{"formula": "Ba4Mg3Zn", "sg": "P4/mmm", "xc": "PBEsol", "E_form [eV per atom]": -0.08}
{"formula": "orthorhombic intermetallic Rh4PdNi", "sg": "Amm2, orthorhombic", "xc": "r²SCAN", "net spin moment [μB per atom]": 0.84}